AgCd2InS4 (No. 121) | GGA-PBEsol (remark: doubtful) | static permittivity: 10.7
Li2CaI4 (No. 65) | GGA-PBEsol | static permittivity: 13.5
Mg6SO3Se2 (No. 1), +2% (100) biaxial strain | r²SCAN | static permittivity: 8.4
Rb2AuF (No. 166) | GAM | static permittivity: 7.6
Be2Zn3S4Se (I-4m2) | r²SCAN | static permittivity: 8.2
LaSeS (No. 8) | GGA-PBEsol | static permittivity: 15.6
ordered AlP0.5As0.5 (No. 115), pressurized to 4 GPa | GGA-PBEsol (remark: doubtful) | static permittivity: 10.7
K3H2Cl (No. 164) | GGA-PBEsol | static permittivity: 7.0
InScAl3N5 (R3m) | GGA-PBEsol | static permittivity: 10.7
BaNb2O6 (Pbam) | GGA-PBEsol | static permittivity: 81.2; vs experimental value: BaNb2O6 (orthorhombic): static permittivity 30 (ceramic, microwave frequency)
K2ZnCdSTe2 (No. 8) | r²SCAN | static permittivity: 11.1
SrCd3In6O12Te (No. 160) | r²SCAN (remark: doubtful) | static permittivity: 8.9
MgLa2SiO6 (No. 12), lattice fixed to that of MgLa2TiO6 | GGA-PBEsol | static permittivity: 35.6
Ba4Tl3InAs4 (No. 8) | GGA-PBEsol (remark: doubtful) | static permittivity: 18.3
Sr2ZrTiO6 (C2/m), +1.6% biaxial strain in the (001) plane | r²SCAN+D3(BJ)-ATM | static permittivity: 101.0
CaPdF6 (No. 225), +3% biaxial strain parallel to (111), zero out-of-plane strain | GGA-PBEsol | static permittivity: 5.9